Calculated properties

formula  symmetry  case  theory  result
Al1 Cu1 Hg2 S4  I-4  -  derived from AMSET without the carriers' screening of phonons (r²SCAN's bands fitted to HSE06's, with spin-orbit coupling), and from the phonons' Boltzmann equation (r²SCAN)  peak n-type ZT at 600 K with the lattice thermal conductivity scaled from 300 K 0.379
Ta6Nb5Rh  Immm  (100) surface  r2SCAN  γ_surf 2.5 J m-2
Nb3 O1 (10-10) surface  R-3c  -  r2SCAN  γ_surf 2.1 J m-2
HoNiCu4  P-6m2  wavelength: 555, thickness: 200  PBEsol, from the optical spectrum  plasma frequency of the conduction electrons 4.68 eV
Ca2 In1 O6 Os1  P21/c  -  HSE06  calculated Eg^dir 2.42 eV
H5 Mn8  P-3m1  -  r2SCAN  shear modulus of elasticity 72 GPa; E 165 GPa
Cu1 In1 Mg2 Se4  I-42m  bands: hse06, direction: fastest, kelvin: 300, field: 100, length: 50  ensemble Monte Carlo (on r²SCAN's valleys corrected by HSE06)  maximum electron drift velocity 1.67 10⁷ cm/s; E-field to attain 90% of max. electron velocity 26 kV/cm; threshold field Eth for peak electron velocity 35 kV/cm; (v_peak − vd(2E_peak))/v_peak for electrons 27 %; electron drift velocity vd at E = 100 kV/cm 1.00 10⁷ cm/s; ensemble-averaged electron energy at a field strength of 100 kV/cm 0.638 eV
BeGeN2  Pna21  -  Boltzmann equation in r²SCAN  fractional contribution of intermode tunnelling to κph at T = 300 K from the phonon Boltzmann equation in r2SCAN 0.22 %; ratio of κL in the most conductive direction to that in the least conductive at 300 K (Boltzmann transport, r²SCAN) 1.06; κ_lat along the lowest-conductivity axis (T = 300 K, r²SCAN) 65.2 W/mK; ⟨Γ/ω⟩ (phonon BTE, r2SCAN, 300 K) 0.24 %; mean κ_lat at T = 300 K obtained by solving the phonon Boltzmann equation with r2SCAN force constants 67.24 W/mK